Q: What does PBEsol on HSE06 geometries give for a La substitutional on Zr adjacent to a W substitutional on Hf in HfZrO<sub>4</sub> (Pc, monoclinic) (polar orthorhombic phase, Hf and Zr in alternate (001) planes, charge -2, spin 3/2, about C1 symmetry, nucleus: Zr with 7 O at 2.05 to 2.25 Å, 3.38 Å from the atom with the most spin) (remark: hardly checked against measurements for such a metal; the isotropic part is numerically unsure by about 3 MHz; the isotropic part lacks core polarization)?
A: The isotropic ⁹¹Zr hyperfine coupling a is -5.97 MHz.

Q: What does DD-PBE0 on HSE06 geometries give for Nb on Zr's site next to Sr on Zr's site in monoclinic ZrO2 (P21/c) (charge 0, spin 1/2, about C1 symmetry, nucleus: Zr with 7 O at 2.04 to 2.32 Å, 3.91 Å from the atom with the most spin) (remark: this charge is never the stable one; the isotropic part is numerically unsure by about 3 MHz; the isotropic part lacks core polarization)?
A: The isotropic ⁹¹Zr hyperfine coupling a is -7.23 MHz.

Q: What does r2SCAN on HSE06 geometries give for a Si substitutional on Hf adjacent to a Zr substitutional on Hf in baddeleyite-type HfO<sub>2</sub> (charge -1, spin 1/2, about C1 symmetry, nucleus: Zr with 7 O at 2.09 to 2.22 Å, part of the defect, 3.33 Å from the atom with the most spin) (remark: the isotropic part is numerically unsure by about 3 MHz; the isotropic part lacks core polarization; in a test radical the isotropic part was over 25% off the all-electron value)?
A: The isotropic ⁹¹Zr hyperfine coupling a is 2.98 MHz.

Q: What does DD-PBE0 on HSE06 geometries give for P on Si's site next to a vacancy of O in ZrSiO4 (I41/amd) (charge 0, spin 1/2, about Cs symmetry, nucleus: Zr with 7 O at 2.15 to 2.29 Å, with the most spin) (remark: hardly checked against measurements for such a metal; much of the isotropic part may be the PAW potential's error; the isotropic part is numerically unsure by about 3 MHz; the orbital term is left out, and may be large; the isotropic part lacks core polarization)?
A: The isotropic ⁹¹Zr hyperfine coupling a is 49.6 MHz.

Task: estimate the HSE06 result for a Zr substitutional on Ga in GaAs (charge 0, spin 1/2, about D2 symmetry, nucleus: Zr with 4 As at 2.61 Å, part of the defect and with the most spin) (remark: hardly checked against measurements for such a metal; much of the isotropic part may be the PAW potential's error; the isotropic part is numerically unsure by about 3 MHz; the orbital term is left out, and may be large; the isotropic part lacks core polarization).
Answer: isotropic ⁹¹Zr hyperfine coupling a 52.6 MHz